According to DFT-PBEsol, a (001)-oriented film of MoNi2 (~8 Å slab cut parallel to {0001} of the hexagonal parent structure, with Pt occupying the outermost Ni sites) has a near-Fermi-level density of states (DOS, window half-width ≈ 0.2 eV) of 0.771 states/eV per atom. According to hybrid DFT (HSE06), triclinic HgMgSe3TeZn2 (P1) has a computed band gap Eg of 1.71 eV. At the DFT (r2SCAN) level, P substituting for O (site 1 of 2) in Mg2ScNbO6 (R3) (1 in 24) shows a computed width of the largest electronic gap close to EF of 1.180 eV and a computed energy gap between occupied and unoccupied states of 1.180 eV. At the WC level, a (1 0 0)-oriented surface of tetragonal Li2MgO4Ti (I-4m2) (film thickness 4.0 Å) (remark: doubtful: it includes the strain energy of another functional's geometry) shows a specific surface energy of 0.74 J m-2. At the HSE12s level, a (11-20)-oriented film of CoFe6 (film thickness ~10 Å, {321}-oriented with respect to the parent cubic axes) shows a net magnetization of 2.88 μ_B/atom. At the DFT-PBEsol level, VNi2Zn3 (P4/mmm) shows a volume of 12.0 Å³/atom. According to hybrid DFT (HSE06), a neutral Y-on-Mn antisite in YMnAlS4 (Imma) (28-atom cell) (remark: not the ground state) has a net μ_spin per cell of 14.19 μB and a maximum local spin moment of 4.501 μB. At the DFT (r2SCAN) level, Nb2W4Mo3 (P-3m1) shows an a of 4.512 angstrom, a c of 8.294 angstrom, a theoretical density of 13.73 g/cm³, a mean nearest-neighbour (NN) spacing of 2.743 angstrom and a minimum atomic pair distance r_min of 2.721 angstrom.